First-principles data

EuSn(PO4)2 [C2/m] / r2SCAN / local magnetic moment on Eu: 6.80 μ_B
CoBe3 [I4/mmm] / r2SCAN / local magnetic moment on Co: 1.07 μ_B
YNp2O6 [P-3m1] / r2SCAN / local magnetic moment on Np: 2.19 μ_B
Sr6Ca2Mg [P4_2/mnm, no. 136] / r2SCAN / local magnetic moment on Mg: 0.07 μ_B
ScHfZnAl [P4mm, no. 99] / r2SCAN / local magnetic moment on Sc: 0.11 μ_B
Ti3Sb [Pm-3n] / r2SCAN / local magnetic moment on Ti: 0.59 μ_B / local magnetic moment on Sb: -0.05 μ_B
GaMo4Te4S4 [F-43m, no. 216] / r2SCAN / local magnetic moment on Mo: 0.18 μ_B
FeRh2Pd [R-3m, no. 166] / r2SCAN / local magnetic moment on Fe: 3.25 μ_B / local magnetic moment on Rh: 0.50 μ_B / local magnetic moment on Pd: 0.09 μ_B
Sc5Si2Sb [I4/mcm, no. 140] / r2SCAN / local magnetic moment on Sb: -0.05 μ_B
V3Mn2Rh [P4/mmm, no. 123] / r2SCAN / local magnetic moment on Mn: -2.83 μ_B / local magnetic moment on Rh: -0.11 μ_B
Li4Sc3PuS8 [R-3m, no. 166] / r2SCAN / local magnetic moment on Pu: 4.61 μ_B
NiPtCu [Imm2] / r2SCAN / local magnetic moment on Ni: 0.94 μ_B / local magnetic moment on Pt: 0.23 μ_B / local magnetic moment on Cu: 0.04 μ_B
Na2CrF5 [C2/c, no. 15] / r²SCAN+U / local magnetic moment on Cr: 2.40 μ_B
HfMnRuPt [F-43m, no. 216] / r2SCAN / local magnetic moment on Mn: 4.09 μ_B / local magnetic moment on Ru: 0.55 μ_B / local magnetic moment on Pt: 0.24 μ_B
CoMn3O8 [R-3m, no. 166] / r²SCAN+U+rVV10 / local magnetic moment on Co: 1.19 μ_B / local magnetic moment on Mn: 2.69 μ_B
CaSc [P4/nmm, no. 129] / r2SCAN / local magnetic moment on Sc: 0.25 μ_B
MnSnO4 [I-4m2] / r²SCAN+U / local magnetic moment on Mn: 2.69 μ_B
Ba2PuO2(PO4)2 [C2/m, no. 12] / r2SCAN / local magnetic moment on Pu: 1.64 μ_B
Cs3NpO2Cl4 [C2/c, no. 15] / r²SCAN+U / local magnetic moment on Np: 1.55 μ_B / local magnetic moment on O: -0.08 μ_B
CoNiSi [Pnma, no. 62] / r2SCAN / local magnetic moment on Co: 0.56 μ_B / local magnetic moment on Ni: 0.17 μ_B
Tl3UCl6 [P2_1/c, no. 14] / r²SCAN+U / local magnetic moment on U: 2.71 μ_B
LaY3Co8 [R3m] / r2SCAN / local magnetic moment on La: -0.31 μ_B
Am2(CN2)Cl2 [C2/m, no. 12] / r2SCAN / local magnetic moment on Am: 6.29 μ_B
LiNpCl6 [R-3, no. 148] / r²SCAN+rVV10 / local magnetic moment on Np: 2.16 μ_B / local magnetic moment on Cl: -0.06 μ_B
YbMnF7 [P2_1, no. 4] / r²SCAN+U / local magnetic moment on Yb: -0.98 μ_B / local magnetic moment on Mn: 2.47 μ_B
La2MnRh3Sb4 [P-4m2, no. 115] / r2SCAN / local magnetic moment on Mn: 3.97 μ_B
Pb2VO(SeO3)3 [P2_1/c, no. 14] / r²SCAN+U / local magnetic moment on V: 0.74 μ_B
K4PuO5 [P-1] / r2SCAN / local magnetic moment on Pu: 2.03 μ_B
CsSrTiF6 [Imma, no. 74] / r²SCAN+U / local magnetic moment on Ti: 0.71 μ_B
CsCuAmS3 [Cmcm, no. 63] / r²SCAN+rVV10 / local magnetic moment on Cu: -0.24 μ_B / local magnetic moment on Am: 5.57 μ_B
NaCoAsO4 [R-3, no. 148] / r²SCAN+U / local magnetic moment on Co: 2.62 μ_B
TiNi5Pt6 [C2/m, no. 12] / r2SCAN / local magnetic moment on Ti: -0.17 μ_B